Computed values

MgIr4Zn2Ga (P4/mmm), neutral Ga_Zn center (site 2 of 2), supercell size: 32 atoms; r2SCAN; average nearest-neighbor outward relaxation at the defect site: -0.021 Å; largest atomic shift in the host crystal: 0.024 Å
Hf6CuAs2 (P31m), neutral V_As center, supercell size: 27 atoms; r2SCAN; average nearest-neighbor outward relaxation at the defect site: 0.015 Å; largest atomic shift in the host crystal: 0.091 Å
AgSn2InTe4 (P2/m), neutral V_Ag center, supercell size: 32 atoms; r2SCAN; average nearest-neighbor outward relaxation at the defect site: 0.054 Å; largest atomic shift in the host crystal: 0.083 Å
PdAuO2 (P63/mmc), neutral V_Pd center, supercell size: 32 atoms; r2SCAN; average nearest-neighbor outward relaxation at the defect site: 0.134 Å; largest atomic shift in the host crystal: 0.157 Å
MgFeCr4O8 (Imm2), neutral O vacancy (site 2 of 4), 28-atom cell; PBEsol; average nearest-neighbor outward relaxation at the defect site: -0.118 Å; largest atomic shift in the host crystal: 0.258 Å
Ti4Ta3NbC8 (P-1), neutral Ti_Ta center (site 1 of 2), supercell size: 32 atoms; r2SCAN; average nearest-neighbor outward relaxation at the defect site: -0.012 Å; largest atomic shift in the host crystal: 0.015 Å
Hf4FeIr3 (I4/mmm), neutral Ir_Hf center, supercell size: 32 atoms; r2SCAN; average nearest-neighbor outward relaxation at the defect site: -0.008 Å; largest atomic shift in the host crystal: 0.278 Å
WMn2Si (P4/mmm), neutral V_Si center, supercell size: 32 atoms; r2SCAN; average nearest-neighbor outward relaxation at the defect site: -0.015 Å; largest atomic shift in the host crystal: 0.036 Å
Ba3Sr3AgZn2 (P31m), neutral Sr_Ba center, supercell size: 27 atoms; r2SCAN; average nearest-neighbor outward relaxation at the defect site: -0.064 Å; largest atomic shift in the host crystal: 0.168 Å
Fe3B7O13Cl (R3c), neutral B vacancy (site 3 of 3), 48-atom cell; r2SCAN; average nearest-neighbor outward relaxation at the defect site: 0.251 Å; largest atomic shift in the host crystal: 0.279 Å
Na2NiVF7 (Imma), neutral v_V center, supercell size: 44 atoms; HSE06 (remark: not the ground state); average nearest-neighbor outward relaxation at the defect site: 0.598 Å; largest atomic shift in the host crystal: 1.068 Å
MgZr3Pt2PdAl2 (Cm), neutral Mg_Pt center, supercell size: 27 atoms; r2SCAN; average nearest-neighbor outward relaxation at the defect site: 0.099 Å; largest atomic shift in the host crystal: 0.257 Å
Ge2Sb4STe7 (Cm), neutral V_Sb center (site 1 of 4), supercell size: 42 atoms; rVV10; average nearest-neighbor outward relaxation at the defect site: -0.042 Å; largest atomic shift in the host crystal: 0.178 Å
W2TiMoS8 (P3m1), neutral W_Ti center, supercell size: 48 atoms; r2SCAN+D3(BJ); average nearest-neighbor outward relaxation at the defect site: -0.014 Å; largest atomic shift in the host crystal: 0.024 Å
TaNb3VN5 (Amm2), neutral v_Nb center (site 3 of 3), supercell size: 50 atoms; r2SCAN; average nearest-neighbor outward relaxation at the defect site: 0.116 Å; largest atomic shift in the host crystal: 0.148 Å
Mg2FeTaO6 (R3), neutral Ta_Fe center, supercell size: 40 atoms; r2SCAN (remark: not the ground state); average nearest-neighbor outward relaxation at the defect site: -0.055 Å; largest atomic shift in the host crystal: 0.202 Å
6R-calcium disilicide, neutral V_Ca center, supercell size: 24 atoms; r2SCAN; average nearest-neighbor outward relaxation at the defect site: -0.021 Å; largest atomic shift in the host crystal: 0.098 Å
BaAu2AlSn (P4/nmm), neutral V_Sn center, supercell size: 30 atoms; r2SCAN; average nearest-neighbor outward relaxation at the defect site: 0.116 Å; largest atomic shift in the host crystal: 0.152 Å
Pt9Cu2In (P4/mmm), neutral V_Pt center (site 1 of 4), supercell size: 24 atoms; r2SCAN; average nearest-neighbor outward relaxation at the defect site: -0.020 Å; largest atomic shift in the host crystal: 0.031 Å
neptunium diboride (P6/mmm), neutral V_Np center, supercell size: 24 atoms; PBEsol; average nearest-neighbor outward relaxation at the defect site: -0.032 Å; largest atomic shift in the host crystal: 0.037 Å
Pd2Te3 (R-3m), neutral Te_Pd center, supercell size: 35 atoms; r2SCAN; average nearest-neighbor outward relaxation at the defect site: 0.246 Å; largest atomic shift in the host crystal: 0.273 Å
MgZn7O8 (C2), neutral O vacancy (site 3 of 4), 32-atom cell; r2SCAN; average nearest-neighbor outward relaxation at the defect site: -0.161 Å; largest atomic shift in the host crystal: 0.256 Å
Mg3MnN3 (P3), neutral V_Mn center, supercell size: 42 atoms; PBEsol (remark: doubtful); average nearest-neighbor outward relaxation at the defect site: 0.231 Å; largest atomic shift in the host crystal: 0.945 Å
Hf2PtSi2 (P4/mbm), neutral V_Pt center, supercell size: 40 atoms; r2SCAN; average nearest-neighbor outward relaxation at the defect site: -0.103 Å; largest atomic shift in the host crystal: 0.103 Å